First-principles data

At the TM level, ordered SrBr0.75Cl1.25 (Pm) shows a calculated Eg of 5.0 eV.
At the GAM level, BaNiSn2 (R-3m) shows a cell volume per atom of 29 Å³ per atom.
At the r2SCAN level, SrTiSi2O7 (Cmcm) shows a calculated Eg of 4.3 eV.
According to EV93, WMo3SSe7 (P3m1) (at 1.5 GPa) has a calculated Eg of 0.6 eV.
According to r²SCAN+D3(BJ), TaPtSe3Te (Cm) (-1.2% biaxial strain in the (100) plane) (remark: doubtful: the average over energy may be far from the value at the Fermi level itself, and can even change the other way) has a mean density of states in a window of roughly ±0.2 eV centred on EF of 0.553 states/eV per atom.
According to r2SCAN, RbTlO2 (R3m) has a cell volume per atom of 17 Å³ per atom.
At the HSE06 level, CaLaZnCu (P3m1) (remark: doubtful) shows an average Fermi velocity of 2.853 10⁵ m/s.
According to PBEsol, RbNaCaH4 (I4mm) has a calculated direct gap Eg,dir of 2.879 eV.
At the MACE-MPA-0 (machine-learned potential) level, MgY2Cu (P4/mmm) shows a cell volume per atom of 24 Å³ per atom.
According to r2SCAN, RbAgH2Cl4 (I222) has a density of 2.927 g/cm³, an average distance from each atom to its closest neighbor of 1.916 Å, a lattice parameter a of 5.991 Å, a lattice constant b of 7.611 Å, a cell parameter along the c axis of 8.388 Å and a mean first-shell distance ⟨R⟩ for the Cl site of 1.559 Å.
At the HSE06 level, Sn3GeO8 (Pmmm) shows a lowest q = 0 optical phonon frequency ν_opt (minus sign if imaginary) of 90.58 cm⁻¹.
According to PBEsol, CuGa2AsS2 (I-4m2) has a Hill shear modulus of 38.13 GPa, a Young's modulus (Voigt–Reuss–Hill average) of 98.60 GPa, an elastic stiffness constant C11 of 142.5 GPa, an elastic stiffness constant C12 of 33.91 GPa, an elastic stiffness constant C13 of 62.53 GPa and an elastic stiffness constant C33 of 111.5 GPa.
According to PET-OMAD-S (machine-learned potential), Zr2S (P6_3/mmc) (-1.5% strain applied along the [0001] axis) has a strain energy of 2.169 meV per atom and a uniaxial stress σ (positive in tension) of -2.312 GPa.
According to r2SCAN, TaNb2Cr2Mo (Cmmm) (under biaxial strain of +2.4% in the (010) plane) has a lattice parameter a of 3.246 Å, a lattice constant b of 4.446 Å, a cell parameter along the c axis of 13.11 Å, a density of 9.949 g/cm³, an average distance from each atom to its closest neighbor of 2.672 Å and a d_min(Ta–first shell) of 2.653 Å.
At the GFN1-xTB (tight binding) level, Si2CGe (Pmm2) (-1.5% strain applied along the [010] axis) shows a cell volume per atom of 17 Å³ per atom.
According to LDA, Nb2WTiC4 (P3m1) has a cell volume per atom of 11 Å³ per atom.
According to sX-LDA, calcium difluoride (CaF2) (P4_2/mnm) (remark: doubtful: it includes the strain energy of another functional's geometry) has a relative energy (fluorite-type polymorph taken as zero) of 106.5 meV per atom.
According to HSE06, Pb2HfSe4 (I4/mmm) has a calculated Eg of 0.9 eV.
At the r2SCAN level, Ta2NbAsP2 (Amm2) (remark: doubtful) shows a resistivity ρ at 300 K of 23 uOhm cm.
At the PBEsol level, ordered PbSe0.8Te0.2 (R-3m) (at 4 GPa) (remark: without LO-TO splitting) shows a top zone-centre optical mode of 158 cm⁻¹.
According to LDA, Ta2RuRh (Fm-3m) (remark: without LO-TO splitting) has a top zone-centre optical mode of 132 cm⁻¹.
According to r2SCAN, In2GaP3 (I-4m2) (at 2 GPa) has a relative volume change of -2.549 %.
At the MACE-MPA-0 (machine-learned potential) level, LiFe2Si (Fm-3m) (remark: without LO-TO splitting) shows a top zone-centre optical mode of 403 cm⁻¹.
At the SevenNet-0 (machine-learned potential) level, La2AsSe (P4/mmm) (remark: without LO-TO splitting) shows a top zone-centre optical mode of 156 cm⁻¹.
At the PET-OMat-S (machine-learned potential) level, Ru3Al5 (P-6m2) (remark: without LO-TO splitting) shows a top zone-centre optical mode of 383 cm⁻¹.
At the PBEsol level, La6IrO12 (R-3) (+0.8% strain applied along the [0001] axis) shows a lowest q = 0 optical phonon frequency ν_opt (minus sign if imaginary) of 84.40 cm⁻¹.
According to r2SCAN, CsRbLiInH6 (P3m1) (under biaxial strain of +1.6% in the (0001) plane) has a cell volume per atom of 18 Å³ per atom.
At the PBEsol level, ZrTa2C3 (Immm) shows a ΔEf of -0.8 eV per atom.
At the r2SCAN level, ordered Mg0.5Zn0.5O (Pmmn) (under biaxial strain of +1.5% in the (100) plane) shows a maximum distance from O to its first-shell neighbors of 2.155 Å and an out-of-plane strain ε⊥ for the (100) orientation of -0.918 %.
At the HSE03 level, InGaCdO4 (Imma) shows a calculated direct gap Eg,dir of 2.494 eV.
According to r²SCAN+rVV10, ordered Hg0.25Zn0.75S0.5Te0.5 (R3m) has a ΔEf of -0.6 eV per atom.
At the PET-OMAD-S (machine-learned potential) level, Y3CuZn2 (P-3m1) shows a cell volume per atom of 21 Å³ per atom.